hexagonal Pt2B(0001) grown on tetragonal ZrO2(001) | r2SCAN+rVV10 | shortest interatomic distance across the interface 2.05 Å | interfacial dipole 0.710 eV